DFT results

When a sheet of TiZrHf₂N₄Br₄ (space group Fmm2) (1 layer) is calculated with r²SCAN+D3(BJ), the cleavage energy is 0.3 J m-2.
We ran PBEsol on a Sb atom occupying a Mg lattice site in perovskite MgKF₃ (space group Pm-3m) (1 in 7) and found that its total spin magnetic moment of the cell is 1 μ_B and its maximum atom-resolved spin moment is 0.314 μ_B.